Crystal & Space group & Functional & Calculated band gap [eV] \\
\hline
Cs2Ag2SiTe4 & Ibam & G0W0 with spin-orbit coupling & 2.34 \\
AgF3 & P21/c & HSE06 & 1.57 \\
Li$_4$Ba$_3$SrP$_4$ & No. 164 & HSE06 & 1.68 \\
Sr$_3$(BO$_3$)P & No. 194 & HSE06 & 2.95 \\
Hf$_2$N$_2$Po & No. 15 & HSE06 & 1.42 \\
Ba$_7$CaCu$_4$Ir$_4$O$_{24}$ & No. 3 & r2SCAN+U & 0.47 \\
BeCoRhO4 & Pnma & HSE06 & 3.00 \\
LiTiW$_3$Si$_8$N$_{16}$ & No. 160 & r2SCAN & 0.00 \\
LiZnAsO$_4$ & No. 62 & HSE06 & 4.81 \\
MgGa2GeP4 & Pmn21 & HSE06 & 2.06 \\
Ca$_3$BeV$_{12}$O$_{32}$ & No. 8 & HSE06 & 2.32 \\
LuScPd & No. 189 & r2SCAN & 0.00 \\